Relaxed structures from a DFT study of an adatom of Cu on free-standing monolayer 1T-PtSe2

They can include metastable forms and reference structures, such as a clean host or a free molecule. Learned potentials proposed many of the starting structures, and made any amorphous part.

A slab (CuPt25Se50, charge -2, net moment 1 μB), relaxed in r2SCAN+rVV10:
76
Lattice="18.4222 0 0 -9.2111 15.9541 0 0 0 19" pbc="T T F"
Se 16.255 1.252 7.657
Se 9.185 1.076 7.94
Se 12.82 1.077 7.887
Se 0.011 4.228 7.917
Se 3.712 4.25 7.944
Se 10.989 4.292 7.916
Se 14.688 4.314 7.886
Se 1.848 7.436 7.929
Se 5.529 7.445 7.943
Se -1.849 7.454 7.936
Se 12.872 7.463 7.938
Se 0.004 10.636 7.949
Se 3.697 10.639 7.93
Se 7.386 10.617 7.943
Se 1.833 13.831 7.938
Se 5.556 13.833 7.92
Se 1.934 0.989 8.005
Se 5.488 1.035 8.03
Se 7.355 4.258 7.964
Se 9.202 7.456 7.962
Se -3.683 10.655 8.018
Se 11.059 10.686 8.029
Se -1.857 13.818 8.019
Se 9.323 13.786 8.004
Se -5.505 13.816 8.134
Pt 18.293 0.076 8.926
Pt 14.692 0.048 9.193
Pt 12.872 3.205 9.214
Pt 16.518 3.209 9.19
Pt 0 6.364 9.241
Pt 3.702 12.774 9.244
Pt 11.03 0.006 9.259
Pt 1.866 3.163 9.26
Pt 5.509 3.181 9.314
Pt 9.197 3.197 9.275
Pt 3.68 6.372 9.266
Pt 7.358 6.389 9.281
Pt 11.041 6.393 9.274
Pt 14.721 6.401 9.256
Pt -5.517 9.57 9.321
Pt -1.825 9.562 9.291
Pt 1.855 9.567 9.256
Pt 5.534 9.583 9.266
Pt 9.211 9.594 9.312
Pt 0.018 12.755 9.292
Pt 7.407 12.758 9.262
Pt -1.835 15.949 9.323
Pt -3.653 12.746 9.398
Pt -7.323 12.749 9.461
Pt -5.491 15.924 9.462
Se -0.063 2.067 10.479
Se 14.721 2.14 10.53
Se 7.39 14.976 10.483
Se 7.377 2.128 10.629
Se 11.052 2.133 10.568
Se -1.846 5.314 10.568
Se 1.828 5.308 10.577
Se 5.516 5.326 10.605
Se 9.204 5.324 10.6
Se 12.89 5.319 10.567
Se -3.659 8.503 10.629
Se 0.022 8.485 10.582
Se 3.688 8.508 10.586
Se 7.359 8.516 10.604
Se 11.059 8.503 10.627
Se 1.875 11.693 10.583
Se 5.53 11.718 10.578
Se 0.019 14.873 10.631
Se 3.688 14.898 10.57
Se 3.658 2.147 10.674
Se -5.463 11.638 10.74
Se -1.776 11.662 10.658
Se 9.183 11.713 10.674
Se -3.599 14.868 10.741
Se -6.888 14.614 11.125
Cu -8.848 15.739 11.343
